Relaxed structures from a DFT study of the aqueous cleavage of the Si-O bond of SiF3-OGe(OH)3 (a cluster model of SiGe's oxide) by H3PO4; 3 further explicit waters

They can include metastable forms and fragments. Learned potentials proposed many of the starting structures.

The products' complex (3 F, 1 Ge, 12 H, 11 O, 1 P and 1 Si atoms, singlet), relaxed in B3LYP-D4 in a continuum of water:
29
pbc="F F F"
O -2.847 -0.923 -0.792
Ge -2.405 0.071 0.618
O -3.958 0.601 1.287
O -1.482 -0.931 1.719
O -1.365 1.446 0.147
Si 1.885 0.681 -1.51
F 1.33 2.201 -1.364
F 3.453 0.512 -1.878
F 1.439 0.673 -3.121
O 0.731 2.15 1.535
P 1.723 0.935 1.606
O 2.293 0.649 0.203
O 1.124 -0.265 2.262
O 2.92 1.453 2.494
O 0.961 -0.729 -1.29
O -0.959 -1.455 -2.675
O 1.301 -2.359 0.57
H -3.694 -0.659 -1.191
H -3.854 1.17 2.069
H -0.56 -0.617 1.904
H -0.113 1.954 1.02
H -1.7 -1.32 -2.031
H 3.442 2.183 2.116
H 1.086 -1.414 -0.497
H 0.193 -1.052 -1.949
H 1.281 -1.742 1.344
H -1.806 2.119 -0.399
H 0.521 -2.927 0.671
H -0.939 -2.407 -2.866

An intermediate (3 F, 1 Ge, 12 H, 11 O, 1 P and 1 Si atoms, singlet), relaxed in B3LYP-D4 in a continuum of water:
29
pbc="F F F"
O -0.751 -2.092 3.428
Ge -0.5 -1.192 1.925
O -1.778 0.022 1.698
O -0.54 -2.486 0.719
O 1.066 -0.372 2.06
Si 2.048 0.307 0.929
F 3.019 -0.646 0.019
F 2.036 1.894 0.563
F 3.275 0.549 2.034
O -0.484 2.101 -1.231
P 0.122 0.722 -1.55
O 1.142 0.943 -2.688
O -0.971 -0.233 -2.121
O 0.744 0.053 -0.328
O -3.101 -0.518 -0.636
O -1.147 2.571 1.116
O 3.044 -0.722 -2.802
H -0.84 -1.517 4.205
H -2.326 -0.177 0.896
H -0.317 -2.157 -0.168
H -0.75 2.322 -0.223
H 1.9 0.24 -2.785
H -1.806 -0.356 -1.562
H -3.821 0.089 -0.873
H -3.489 -1.409 -0.667
H -0.389 2.884 1.636
H -1.356 1.662 1.458
H 2.795 -1.571 -3.2
H 3.177 -0.909 -1.853

An intermediate (3 F, 1 Ge, 12 H, 11 O, 1 P and 1 Si atoms, singlet), relaxed in B3LYP-D4 in a continuum of water:
29
pbc="F F F"
O 1.034 2.842 -0.964
Ge 1.382 2.018 0.547
O 0.243 2.262 1.865
O 3.009 2.524 0.973
O 1.344 0.222 0.138
Si 1.384 -1.234 1.259
F 2.136 -0.247 2.309
F 1.594 -2.528 2.27
F 2.091 -2.024 0.033
O -2.349 -1.657 0.02
P -1.7 -0.755 1.098
O -1.731 0.706 0.823
O -2.501 -1.009 2.434
O -0.266 -1.328 1.339
O -1.325 1.666 -1.702
O 0.478 -0.246 -2.211
O -0.902 -2.553 -1.822
H 0.156 2.558 -1.325
H -0.596 1.786 1.64
H 3.274 2.268 1.872
H -0.232 0.448 -2.248
H -0.317 -1.79 -2.058
H -2.581 -1.938 2.714
H -2.108 2.006 -2.16
H 1.064 0.028 -0.839
H -1.622 1.341 -0.817
H 1.082 -0.071 -2.95
H -1.736 -2.046 -0.739
H -0.308 -3.25 -1.499
